According to r²SCAN, monoclinic GaAl₂CrS₆ (gallium aluminum chromium sulfide) [C2/c, monoclinic] (at 300 kelvin) has a 50% thermal conductivity accumulation frequency at 100 nm grain size of 63 cm^-1 and a 90% thermal conductivity accumulation frequency at 100 nm grain size of 200 cm^-1.
According to r²SCAN+rVV10 and r²SCAN, rhombohedral Ba₃LaBiS₆ (barium lanthanum bismuth sulfide) [R3̄c, rhombohedral] has a Fröhlich α (electrons) of 2.64, an Eb (electron polaron) of 85 meV, a polaron-renormalized electron effective mass of 1.9 m₀ and an average energy of the polar longitudinal-optic modes of 31 meV.
According to r²SCAN, hexagonal TmPdIn intermetallic [P6̄2m, hexagonal] has a phonon energy at 50% accumulation of the 77 K electrical resistivity of 8.9 meV.
According to HSE, rhombohedral Mg₃In₂Se₆ (magnesium indium selenide) [R3, rhombohedral] has an electronic contribution to the dielectric constant of 5.20, a refractive index (RI) of 2.28, a linear birefringence of 0.006, a reflectivity below the band gap of 0.152 and an electronic part of the polarisability (αel) of 42.4 Å³ per formula unit.